According to r2SCAN, monoclinic Ag₇S₅ in C2/m has a CIE 1976 lightness of 59, a colour parameter a* of 15, a b* coordinate in CIELAB colour space of 20 and a CIELAB chroma C* of 25.

At the r2SCAN level, orthorhombic Ba₃InGaSi₂ in Imm2 shows a CIE 1976 lightness of 70, a colour parameter a* of 1, a b* coordinate in CIELAB colour space of -3 and a CIELAB chroma C* of 3.

At the r2SCAN level, orthorhombic Ta₄Mn₃Ru in Pmmm shows a CIE 1976 lightness of 81, a colour parameter a* of -1, a b* coordinate in CIELAB colour space of -1 and a CIELAB chroma C* of 2.

According to r2SCAN, Nb4CuSi in P4/mcc has a CIE 1976 lightness of 81, a colour parameter a* of 0.00, a b* coordinate in CIELAB colour space of 5 and a CIELAB chroma C* of 5.

According to r2SCAN, cubic La₄MgSn₁₂ in Im3̄m has a CIE 1976 lightness of 85, a colour parameter a* of 1, a b* coordinate in CIELAB colour space of 0.00 and a CIELAB chroma C* of 1.

According to r2SCAN, orthorhombic La₂Cu₂Zn in Cmmm has a CIE 1976 lightness of 83, a colour parameter a* of -1, a b* coordinate in CIELAB colour space of 9 and a CIELAB chroma C* of 9.

According to r2SCAN, Y2RuCu3Ga4 in P-4m2 has a CIE 1976 lightness of 78, a colour parameter a* of 4, a b* coordinate in CIELAB colour space of 2 and a CIELAB chroma C* of 5.

According to r2SCAN, orthorhombic CaNi₂Zn₁₀ in Fmmm has a CIE 1976 lightness of 85, a colour parameter a* of 0.00, a b* coordinate in CIELAB colour space of 0.00 and a CIELAB chroma C* of 0.00.

According to r2SCAN, hexagonal Zr₅InPb₃ in P6₃/mcm has a CIE 1976 lightness of 75, a colour parameter a* of 2, a b* coordinate in CIELAB colour space of 2 and a CIELAB chroma C* of 3.

At the r2SCAN level, tetragonal ZrTi₂ZnN in P4/mmm shows a CIE 1976 lightness of 77, a colour parameter a* of 1, a b* coordinate in CIELAB colour space of -2 and a CIELAB chroma C* of 2.

At the r2SCAN level, Ti2MoRu in P4/mmm shows a CIE 1976 lightness of 80, a colour parameter a* of -1, a b* coordinate in CIELAB colour space of 2 and a CIELAB chroma C* of 2.

According to r2SCAN, cubic V₆MnSi in Pm3̄ has a CIE 1976 lightness of 83, a colour parameter a* of -1, a b* coordinate in CIELAB colour space of 5 and a CIELAB chroma C* of 5.

At the r2SCAN level, Ni4GeSi in Pnma shows a CIE 1976 lightness of 79, a colour parameter a* of 0.00, a b* coordinate in CIELAB colour space of 4 and a CIELAB chroma C* of 4.

At the r2SCAN level, orthorhombic PdZn₄ in Cmmm shows a CIE 1976 lightness of 86, a colour parameter a* of 1, a b* coordinate in CIELAB colour space of 4 and a CIELAB chroma C* of 5.

According to r2SCAN, monoclinic SrZnSn₂ in P2₁/m has a CIE 1976 lightness of 75, a colour parameter a* of 2, a b* coordinate in CIELAB colour space of -5 and a CIELAB chroma C* of 5.

At the r2SCAN level, monoclinic Au₂InBi in Pm shows a CIE 1976 lightness of 90, a colour parameter a* of 1, a b* coordinate in CIELAB colour space of 2 and a CIELAB chroma C* of 2.